Au₂PdLa₃Mg₃ (P-62m, #189) / MACE-MPA-0 (machine-learned potential) / bulk modulus 59 GPa
Zn₂RuY (I4/mmm, #139) / PET-OMat-S (machine-learned potential) / bulk modulus 105 GPa